Calculations on FrCoTaO2F4 [C2] with r2SCAN+U yield an atomic volume of 17 Å3/atom.

Calculations on Fe11O12 [P-1] with HSE06 hybrid DFT yield a max abs(m) in Fe atomic spheres of 3.92 μB and a max abs(m) in O atomic spheres of 0.13 μB.

Calculations on In3PO4 [P63] with r2SCAN meta-GGA yield an electron effective mass in the ab plane of 0.75 m₀ and an electron effective mass m_e* along the c direction of 0.30 m₀.

With r2SCAN meta-GGA, we obtain for CrRh5 [Cmmm] an elastic stiffness constant C11 of 387 GPa, an elastic stiffness constant C12 of 163 GPa, an elastic stiffness constant C13 of 179 GPa, an elastic stiffness constant C22 of 381 GPa, an elastic stiffness constant C23 of 163 GPa and an elastic stiffness constant C33 of 395 GPa.

Calculations on hexagonal SrCu₂Si [P6₃/mmc] with HSE06 hybrid DFT yield a theoretical electronic band gap of 0.0 eV.

Calculations on FrCrF4 [P-62m] with r2SCAN+U yield an atomic volume of 18 Å3/atom.

Calculations on In3SiF7 [Cm] with r2SCAN+rVV10 shifted to the HSE06 gap yield an index of refraction at 589 nm along a principal axis tilted 50° from a of 2.01, a refractive index along the b axis at 589 nm of 2.16 and a refractive index at 24° from [001] at a wavelength of 589 nm of 2.20.

With r2SCAN meta-GGA, we obtain for La2RuIrIn4 [Amm2] a plasma frequency of 3.35 eV, an rms Fermi velocity ⟨v_F²⟩^(1/2) of 5.09 ×10⁵ m/s, a ρ_0 × λ of 23.9 ×10⁻¹⁶ Ω m², a ħω_p,min of 2.98 eV, a largest principal plasma frequency of 3.78 eV and a product of resistivity and electron mean free path along the most favourable axis of 19.2 ×10⁻¹⁶ Ω m².

Calculations on hexagonal Sr₂CaZn₆ [P6/mmm] with r2SCAN meta-GGA yield an average net Bader charge per Sr atom of 1.34 e, an average net Bader charge per Ca atom of 1.40 e and an average net Bader charge per Zn atom of -0.68 e.

Calculations on tetragonal ThCd₂Pb [P4/mmm] with r2SCAN meta-GGA yield a plasma frequency of 5.09 eV, an rms Fermi velocity ⟨v_F²⟩^(1/2) of 7.21 ×10⁵ m/s, a ρ_0 × λ of 14.5 ×10⁻¹⁶ Ω m², a ħω_p,min of 4.99 eV, a largest principal plasma frequency of 5.13 eV and a product of resistivity and electron mean free path along the most favourable axis of 13.8 ×10⁻¹⁶ Ω m².

Calculations on the 121Sb Mössbauer resonance in orthorhombic BaPt₃GeSb [Cmcm] with r2SCAN meta-GGA yield an isomer shift at Sb nuclei (InSb standard) of 1.32 mm/s, a nuclear quadrupole coupling constant of antimony of -7.88 mm/s, an EFG V_zz (Sb) of 18.0 ×10²¹ V/m² and an antimony electric field gradient (EFG) asymmetry parameter of 0.48.

Calculations on trigonal Mg₂Pt₃Zn [P-3m1] with r2SCAN meta-GGA yield a plasma frequency of 6.87 eV, an rms Fermi velocity ⟨v_F²⟩^(1/2) of 7.60 ×10⁵ m/s, a ρ_0 × λ of 8.88 ×10⁻¹⁶ Ω m², a ħω_p,min of 6.80 eV, a largest principal plasma frequency of 6.91 eV and a product of resistivity and electron mean free path along the most favourable axis of 8.78 ×10⁻¹⁶ Ω m².

Calculations on rhombohedral Cs₂LaCu₃F₁₂ [R-3m] with r2SCAN meta-GGA yield an EFG V_zz (Cs) of -0.24 ×10²¹ V/m², a cesium electric field gradient (EFG) asymmetry parameter of 0.00, a magnitude of the Cs quadrupole coupling constant of 0.020 MHz, a highest-frequency Cs NQR line of 0.004 MHz, an EFG V_zz (La) of 21.2 ×10²¹ V/m² and a lanthanum electric field gradient (EFG) asymmetry parameter of 0.00.

With r2SCAN meta-GGA, we obtain for orthorhombic BaHfCuAs₃ [Cmcm] a n(Ba 5p) per atom summed over filled states of 6.0, a Ba 5p-band center vs. E_F (occupied states) of -13.70 eV, a n(Hf 5d) per atom summed over filled states of 2.8, a n(Cu 3d) per atom summed over filled states of 9.7, a Cu 3d-band center vs. E_F (occupied states) of -3.36 eV and a n(As 4s) per atom summed over filled states of 1.7.

Calculations on hexagonal osmium [P6₃/mmc] with r2SCAN meta-GGA yield a density of states at the Fermi level with spin-orbit coupling of 0.59 per eV per atom and an E_coh with spin-orbit coupling of 7.79 eV atom⁻¹. When it is measured, the cohesive energy is 787 kJ/mol (sublimation enthalpy to atoms).

With r2SCAN meta-GGA, we obtain for TiPdZn [I4mm] a d_NN(Pd–Zn) of 2.67 angstrom and a d_NN(Ti–Zn) of 2.71 angstrom.